Formula  Functional  Density-of-states mass of the holes in HSE06 [mₑ]
trigonal yttrium oxyfluoride  HSE06 with spin-orbit coupling where it matters, at 300 K  8.44